Calculated properties

According to rev-vdW-DF2, the (010) surface of CaPtAl [Pbcm] (3.8 Å film) (remark: doubtful) has a work function of 3.54 eV.
According to DFT (r2SCAN), a (100) slab of tetragonal AgMgSr [P4/nmm] (9.1 Å thick) has an average nearest-neighbor distance of 2.979 Å, a film thickness (nucleus to nucleus) of 6.872 Å and a closest atom–atom distance of 2.785 Å.
According to HSEsol, orthorhombic Ag3BrI2 [Imm2] has a calculated lowest direct band-gap energy E_dir of 2.282 eV.
According to hybrid DFT (HSE06), a neutral native In interstitial (In_i) in orthorhombic In4NiPd [Fmmm] (24-atom host supercell, chemical potentials taken from the elemental phases) (remark: doubtful: it includes the strain energy of another functional's geometry) has an E_f of 1.58 eV.